Computed values

Within HSE06, oxygen interstitial close to the amorphous HfO<sub>2</sub>/amorphous In<sub>2</sub>O<sub>3</sub> interface (1.0 Å from interface 1 in the amorphous In<sub>2</sub>O<sub>3</sub> layer, with 1 Hf and 2 In nearest neighbors at charge +2 versus 2 Hf and 2 In at charge -2) (remark: one site in one model; the defect moves or rebonds away from this site; not converged with the cell's size; this method missed its lab check) is found to have a U_eff (q = +1) of -1.06 eV.

interstitial oxygen near the interface between amorphous SiO<sub>2</sub> and amorphous InGaZnO<sub>4</sub> in model 2 (depth of 0.4 Å in amorphous SiO<sub>2</sub> from interface 2, 2 O neighbor(s) in charge state +2, 1 Si and 2 Zn neighbor(s) in charge state -2) was studied in r²SCAN (remark: one site in one model; the same calculation in HSE06 missed its lab check), where its U_eff (q = +1) equals 0.22 eV.

a vacant As site close to the coherent, pseudomorphic In<sub>0.5</sub>Al<sub>0.5</sub>As/In<sub>0.5</sub>Ga<sub>0.5</sub>As(001) interface (8.1 Å from interface 2 on the In<sub>0.5</sub>Al<sub>0.5</sub>As side, at a site with 2 Al and 2 In nearest neighbours) was studied in HISS (remark: one site in one model; the same calculation in HSE06 missed its lab check), where its U_eff (q = 0) equals -0.10 eV.

interstitial O near the interfaces of the Si(001)/SiO<sub>2</sub>/ZrO<sub>2</sub> stack (1.5 Å into the amorphous SiO2 from interface 3, the second interface of SiO2 with ZrO2, bonded to 1 O + 1 Si at charge 0, bonded to 2 Si at charge -2) was studied in TASK (remark: one site in one model; not converged with the cell's size; the same calculation in HSE06 missed its lab check), where its U_eff (q = -1) equals -0.24 eV.

In_P near the interface of pseudomorphic In<sub>0.5</sub>Ga<sub>0.5</sub>As on InP(001) (5.2 Å inside the InP layer from interface no. 1, 4-fold In coordination) was studied in TASK (remark: one site in one model; not converged with the cell's size; the same calculation in HSE06 missed its lab check), where its U_eff (q = +1) equals 0.52 eV.

vacant O site near the boundary between non-crystalline La<sub>2</sub>O<sub>3</sub> and non-crystalline SiO<sub>2</sub> (4-coordinated site (all La) in amorphous La<sub>2</sub>O<sub>3</sub>, 4.0 Å away from interface 2) was studied in r²SCAN (remark: one site in one model; not converged with the cell's size; the same calculation in HSE06 missed its lab check), where its U_eff (q = 0) equals 0.30 eV.

Within HISS, near-interface O vacancy in SiO<sub>2</sub>/GaN(1-100) (distance to interface 1 = 0.7 Å, in a-SiO<sub>2</sub>, nearest neighbors 1 × Ga, 1 × Si) (remark: one site in one model; the same calculation in HSE06 missed its lab check) is found to have a U_eff (q = +1) of 1.09 eV.

Within HISS, an O vacancy near the interface of orthorhombic Hf0.5Zr0.5O2(100) on amorphous Al2O3 (0.1 Å into the amorphous Al2O3 from interface 2, at a site bonded to 2 Al + 1 Hf + 1 Zr) (remark: one site in one model; the same calculation in HSE06 missed its lab check) is found to have a U_eff (q = 0) of 0.88 eV.

Within r²SCAN, Zn on Hf's site near the interface of amorphous HfO2 on amorphous InGaZnO4 (5.5 Å into the amorphous HfO2 from interface 2, at a site bonded to 7 O) (remark: one site in one model; involves a charge at which the stack's own anions bond to each other; the same calculation in HSE06 missed its lab check) is found to have a U_eff (q = -1) of -0.36 eV.

the Mo_Si substitutional defect near the interface of amorphous SiO<sub>2</sub> on 1L MoS<sub>2</sub> (4-coordinated site (all O) in amorphous SiO<sub>2</sub>, 3.1 Å away from interface 2) was studied in HISS (remark: one site in one model; includes a wider rearrangement of the stack; the defect moves or rebonds away from this site; not converged with the cell's size; the same calculation in HSE06 missed its lab check), where its U_eff (q = 0) equals 3.22 eV.

Within HISS, oxygen interstitial close to the amorphous HfO<sub>2</sub>/amorphous InGa<sub>3</sub>Zn<sub>2</sub>O<sub>8</sub> interface (in a-HfO<sub>2</sub> 0.1 Å from interface 2, nearest neighbours 1 Hf + 2 O when q = +2, 2 Hf + 1 In when q = -2) (remark: one site in one model; not converged with the cell's size; the same calculation in HSE06 missed its lab check) is found to have a U_eff (q = -1) of -1.01 eV.

gallium vacancy in the vicinity of the interface between a pseudomorphic Al<sub>0.5</sub>Ga<sub>0.5</sub>N layer and GaN(0001) (4.2 Å into GaN from interface 2, N-polarity (000-1) face of GaN touching Al<sub>0.5</sub>Ga<sub>0.5</sub>N, 4 bonds to N) was studied in HISS (remark: one site in one model; a broken-symmetry spin state; the same calculation in HSE06 missed its lab check), where its U_eff (q = 0) equals 0.55 eV.